DFT results

We ran DFT (PBEsol) on KRbLi2I4 (space group Amm2) and found that its CBM effective mass is 0.32 m0.